glassy silicon sodium oxide (Na/(Si+Na) = 0.11) by r2SCAN+rVV10 (remark: a learned potential made the glass) → density 2.323 g/cm³, Young's modulus 69.722 GPa, mean coordination of the cations 4.173, mean bond length 1.740 Å, formation energy -2.921 eV/atom
amorphous Al45Ta37Si18 oxide by a learned potential → density 4.584 g/cm³, number density 70.742 atoms/nm³, mean coordination of the cations 4.628
amorphous Fe56Co20Zr13B11 by r²SCAN (remark: a learned potential made the glass) → density 7.51 g/cm³
glassy Ge–Sb–Se (19 at.% Ge, 50 at.% Sb and 31 at.% Se) by r2SCAN+rVV10 (remark: a learned potential made the glass) → density 5.562 g/cm³, Young's modulus 31.943 GPa, mean coordination 2.977, mean bond length 2.696 Å, formation energy -0.013 eV/atom
glassy Ga–Ge–Te–Se (11 at.% Ga, 31 at.% Ge, 10 at.% Te and 48 at.% Se) by r2SCAN+rVV10 (remark: a learned potential made the glass) → density 4.75 g/cm³
glassy SiBMgOx (Si:B:Mg = 64:18:18) by r2SCAN+rVV10 (remark: a learned potential made the glass) → density 2.298 g/cm³, Young's modulus 61.539 GPa, mean coordination of the cations 3.894, mean bond length 1.665 Å, formation energy -2.876 eV/atom
amorphous Fe77P15B8 by r²SCAN (remark: a learned potential made the glass) → density 7.124 g/cm³, mean coordination 12.2, mean bond length 2.522 Å, formation energy -0.090 eV/atom
melt-quenched amorphous Co–Nb–B (71 at.% Co, 13 at.% Nb and 16 at.% B) by r²SCAN (remark: a learned potential made the glass) → density 8.52 g/cm³